compound & space group & functional & occupation n_5d per Nd atom & E$_{F}$-referenced center of mass of the occupied Nd 5d partial DOS [eV] & occupation n_3d per Co atom & E$_{F}$-referenced center of mass of the occupied Co 3d partial DOS [eV] & occupation n_2p per B atom & E$_{F}$-referenced center of mass of the occupied B 2p partial DOS [eV] \\
\hline
B$_{2}$Co$_{2}$Nd & I4/mmm & DFT-r2SCAN & 2.1 & -2.92 & 7.8 & -2.37 & 2.5 & -3.40 \\